Calculations on Ta4ZnPd5 [Cmmm, orthorhombic] with r2SCAN+rVV10 yield an enthalpy of formation of -0.24 eV per atom.